DFT results

crystal, symmetry, system, functional, remark, result
MgSn2HgTe4, "P2/m, No. 10", -, BLYP, -, average DOS within approximately ±0.4 eV of the Fermi level 0.266 states/eV per atom
BaNiF6(11-20) surface, "R-3m, No. 166", film 11.0 angstroms in thickness, SG4, doubtful: it includes the strain energy of another functional's geometry, surface energy 0.18 J/m^2
Ba2Cu2CoO2S2, "I4/mmm, No. 139", "neutral interstitial He atom, 36-atom simulation cell", DFT (r2SCAN), doubtful, average DOS within approximately ±0.4 eV of the Fermi level 0.109 states/eV per atom; spin polarisation near the Fermi level -33.35 %; total magnetic moment per cell 10.84 Bohr magnetons
GeSb2Se4, "R3m, No. 160", "neutral Sb vacancy defect (site 2 of 2), 28-atom supercell, referenced to the pure elements", vdW-DF-C09, doubtful: it includes the strain energy of another functional's geometry, defect formation enthalpy ΔH_f 1.12 eV